PBEsol+SOC gives a (100) slab of NpAl4 (Imma) (4.4 Å film) (remark: not the ground state; doubtful) a density of states within about 0.2 eV of the Fermi level of 1.603 states/eV per atom.
SOGGA gives the (10-10) surface of YPt2Sn (P63/mmc) (11.7 Å film) (remark: doubtful: it includes the strain energy of another functional's geometry) a surface energy of 1.87 J/m².
DFT-PBEsol gives Zr2Ni2GeSb (I-42d) a density of states within about 0.4 eV of the Fermi level of 0.397 states/eV per atom.
DFT-r2SCAN predicts that a (100) slab of Ti3Au4 (I4/mmm) (6.7 Å film) (remark: doubtful) has a density of states within about 0.2 eV of the Fermi level of 0.615 states/eV per atom, a spin polarisation near the Fermi level of 16.88 % and a largest spin moment on one atom of 1.295 μB.